Calculated properties

Crystal & Symmetry & Case & Method & Remark & Surface energy σ [J m-2] & measured \\
\hline
SrZn2Sb2 (10-11) surface & P-3m1 & - & r2SCAN+rVV10 & - & 0.5 & - \\
Zr6As2O (100) surface & C2/m & - & r2SCAN & - & 1.8 & - \\
Co10AlB3 (111) surface & Fm-3m & - & r2SCAN & - & 2.4 & - \\
RhTe7Se32 (20-1) surface & P1 & - & r2SCAN+rVV10 & perhaps lowered by a distortion & 0.2 & - \\
Be2Ge2AsP3 (20-1) surface & C2 & - & r2SCAN+rVV10 & - & 1.3 & - \\
RbAg15Ga16Se24S8 (101) surface & P1 & - & r2SCAN & perhaps lowered by a distortion & 0.5 & - \\
PdAg6 (10-17) surface & R-3m & - & PBEsol & - & 1.1 & - \\
wurtzite indium monophosphide (10-10) surface & - & - & r2SCAN+rVV10 & - & 0.8 & InP (F-43m): surface energy = 0.86 J/m² (single crystal, (110) face, indentation bend fracture) \\
Cs2CO3 (dicesium carbonate) & P2_1/c & (100) face & r2SCAN+rVV10 & - & 0.2 & - \\
AgGa7Si8O28 (1-11) surface & P1 & - & r2SCAN & - & 1.0 & - \\
InTa2Se4 & Imm2 & (010) surface & r2SCAN+rVV10 & - & 0.2 & - \\
LiTaTeO6 (11-23) surface & R3 & - & r2SCAN+rVV10 & may be polar & 1.6 & - \\